* Ti5Co [P4/mmm]: HSE06 mean density of states in a window of roughly ±0.2 eV centred on E_F 0.775 states/eV per atom, largest local magnetic moment (spin contribution) 1.627 μ_B
* AlB2-type calcium disilicide: HSE06 mean density of states in a window of roughly ±0.2 eV centred on E_F 0.477 states/eV per atom, Fermi velocity averaged over the Fermi surface 7.046 10⁵ m/s
* FePb2 [I4/mcm]: PBEsol+SOC mean density of states in a window of roughly ±0.2 eV centred on E_F 0.794 states/eV per atom, largest local magnetic moment (spin contribution) 2.493 μ_B, maximum magnitude of the site-projected orbital moment 0.202 μ_B
* GaCu4Sc [Cmmm]: HSE06 mean density of states in a window of roughly ±0.2 eV centred on E_F 0.405 states/eV per atom
* VNb5 [Cmmm], at 7.5 GPa: HISS (remark: doubtful: it relaxed to a cell whose proportions differ from the given one's by over 8%) mean density of states in a window of roughly ±0.2 eV centred on E_F 1.013 states/eV per atom
* CdLaSi2 [P-3m1]: GGA-PBEsol mean density of states in a window of roughly ±0.2 eV centred on E_F 0.377 states/eV per atom, shear modulus (VRH average) 26.90 GPa, modulus of elasticity (Hill average) 72.02 GPa, elastic stiffness constant C11 128.1 GPa, elastic stiffness constant C12 51.29 GPa, elastic stiffness constant C13 51.97 GPa
* Cd4LaY [F-43m]: HSE06 mean density of states in a window of roughly ±0.2 eV centred on E_F 0.598 states/eV per atom, shear modulus (VRH average) 29.21 GPa, modulus of elasticity (Hill average) 74.70 GPa, elastic stiffness constant C11 89.41 GPa, elastic stiffness constant C12 39.74 GPa, elastic stiffness constant C44 32.55 GPa
* SnNbTi2 [Fm-3m]: HSE06 mean density of states in a window of roughly ±0.2 eV centred on E_F 0.631 states/eV per atom, Fermi velocity averaged over the Fermi surface 3.921 10⁵ m/s